We ran DD-PBE0 on HSE06 geometries on a substitutional nickel impurity in Si (silicon) (charge -1, spin 1/2, about Cs symmetry, nucleus: Si with 4 Si at 2.35 to 2.40 Å, 3.64 Å from the atom with the most spin, mean of 4 alike) (remark: not the lowest state that a search found; the ground state is unsure; the isotropic part lacks core polarization) and found that its A_iso(²⁹Si) is -18.4 MHz and its silicon-29 dipolar hyperfine coupling constant (A∥ − A_iso)/2 is -2.48 MHz.